Calculated properties

With r2SCAN, we obtain for In1 La4 Pb1 Rh4 (C2/m) (on the lattice of La4Rh4InGa) an electronic density of states near the Fermi level (within about 0.2 eV) of 0.749 states/eV per atom.